First-principles data

HSE06 run on In2Ga2AsP3 [P3m1, #156], same cell size and shape as In2Al2AsP3 finished: computed electronic band gap = 0.85 eV
PBEsol run on Ni2GeO4 [Fd-3m], at 12 GPa (remark: without LO-TO splitting) finished: ω_max(Γ) = 732 cm^-1
PBEsol run on rutile (titanium dioxide), under an applied pressure of 2.5 GPa finished: lowest q = 0 optical phonon frequency ν_opt (minus sign if imaginary) = 87.73 cm^-1
SevenNet-0 (machine-learned potential) run on Ag2MgSiO4 [I-42m, #121] finished: lowest q = 0 optical phonon frequency ν_opt (minus sign if imaginary) = 33.97 cm^-1
r2SCAN run on ScW5 [Cmmm] finished: DOS within ~0.2 eV of EF = 0.623 states/eV per atom
HSE06 run on HfVSi [P4/nmm] finished: DOS within ~0.2 eV of EF = 0.330 states/eV per atom
HSE06 run on CaPtGe [Imm2, #44], under an applied pressure of 1.5 GPa finished: DOS within ~0.2 eV of EF = 0.301 states/eV per atom
SCAN run on WC-type ruthenium monoboride, (10-10) in-plane biaxial strain of +1% finished: atomic volume = 10.1 A^3/atom
HSE06+D3 run on LiYCl4 [C2/m, #12], +2% axial strain in the [010] direction finished: computed smallest valence-to-conduction band gap at the same k-point = 5.410 eV, elastic strain energy = 1.313 meV per atom, uniaxial stress σ (positive in tension) = 0.924 GPa
r²SCAN+SOC run on Y3PdAl3Si2 [P-62m, #189] finished: DOS within ~0.2 eV of EF = 0.372 states/eV per atom
GFN1-xTB (tight binding) run on Pt3S8 [R-3, #148] finished: atomic volume = 17.9 A^3/atom
MACE-MPA-0 (machine-learned potential) run on YAlAs2 [P3m1, #156] (remark: doubtful: the cell is unstable against strain in DFT) finished: elastic stiffness constant C44 = 3.72 GPa, Voigt-Reuss-Hill Poisson ratio ν_VRH = 0.406
r2SCAN run on Mg2HgZnTe4 [Pmm2], -0.8% biaxial strain in the (100) plane finished: elastic strain energy = 0.930 meV per atom, average of the two in-plane principal stresses (tension taken as positive) = -0.571 GPa
N12 run on SrY2P [R-3m] finished: DOS within ~0.2 eV of EF = 1.011 states/eV per atom, average Fermi velocity = 2.441 10⁵ m/s
PET-MAD-S 1.6 (machine-learned potential) run on Cs2Mg2PSb [P4mm] finished: elastic stiffness constant C44 = 13.85 GPa, Voigt-Reuss-Hill Poisson ratio ν_VRH = 0.189, isotropic aggregate VP = 3.255 km/s, transverse acoustic velocity vT in polycrystalline form = 2.017 km/s, Debye temperature from elastic constants = 207.8 K
PBEsol run on V2AlC [R-3m] (remark: without LO-TO splitting) finished: ω_max(Γ) = 737 cm^-1
PBEsol run on Au4Ge4BiSb3 [P3m1, #156] finished: formation energy = 0.02 eV per atom
EV93 run on KRb3Pd2H4 [Amm2] finished: hole effective mass mh* harmonically averaged over directions = 1.777 mₑ
optB88-vdW run on Hf2PtTe6 [P-3m1, #164] (remark: without LO-TO splitting) finished: ω_max(Γ) = 185 cm^-1
PBEsol run on BaAu2GaGe [F222, #22] finished: computed electronic band gap = 0.00 eV
MACE-MPA-0 (machine-learned potential) run on Zn4HgO5 [I4/m, #87] finished: B0 = 137 GPa
PBEsol run on BaAlP2O8 [P-3m1, #164] finished: formation energy = -2.60 eV per atom
Stillinger-Weber (force field) run on Zn5S2Se3 [Imm2, #44] finished: atomic volume = 21.7 A^3/atom
MACE-MPA-0 (machine-learned potential) run on Ag2SnGeAs2 [P1, #1] (remark: without LO-TO splitting) finished: ω_max(Γ) = 193 cm^-1
B3LYP run on In3Al2P2As3 [R3m, #160], (0001) in-plane biaxial strain of +0.5% finished: computed smallest valence-to-conduction band gap at the same k-point = 1.193 eV, elastic strain energy = 0.561 meV per atom, average of the two in-plane principal stresses (tension taken as positive) = 0.678 GPa
PBEsol run on ZnAlBiS [R3m] finished: computed electronic band gap = 0.00 eV
PBEsol run on Sr2TaNbO7 [Cm, #8] (remark: doubtful) finished: hole effective mass mh* harmonically averaged over directions = 1.713 mₑ
r2SCAN run on HfPdGe [P-6m2, #187] finished: atomic volume = 16.8 A^3/atom
r2SCAN run on WC-type zirconium monotelluride, +0.75% axial strain in the [11-20] direction finished: mean lateral strain ε_lat = -0.217 %
PBEsol run on Ge4Sn2S4TeSe [Cm, #8] finished: ρ = 5.337 g/cc, average nearest-neighbour interatomic distance = 2.661 Å, lattice parameter a = 21.09 Å, b-axis length = 3.945 Å, unit-cell parameter c = 6.808 Å, lattice parameter β (conventional cell) = 108.6 °
HSE06+D3(BJ) run on Hf2SeS3 [P-3m1, #164] finished: computed electronic band gap = 1.51 eV
LDA run on Hg3ZnSe2STe [Cm] (remark: doubtful: it includes the strain energy of another functional's geometry) finished: formation energy = -0.25 eV per atom